First-principles data

formula & case & theory & remark & log10 of the uptake rate on H-terminated Si(110) over that on SiO2 (400 °C) & log10 of the uptake rate on H-terminated Si(110) over that on SiO2 (500 °C) & log10 of the uptake rate on H-terminated Si(110) over that on SiO2 (600 °C) \\
\hline
Si(110), with one H on each top Si atom versus amorphous SiO2 with 4.1 OH per nm² & initial uptake of SiH4 with no inhibitor, under 10 Pa of precursor & transition-state theory on rev-vdW-DF2//r2SCAN+rVV10 (no better than guessing on published processes) & this method missed its lab check on sticking probabilities; first steps on ideal surfaces, not a film's selectivity; one patch of a glass that a learned potential made; the slab has a lower form; this approach missed its lab check on selectivity; uptake on H-terminated Si(110) may be too low & -7.9 & -6.6 & -5.7 \\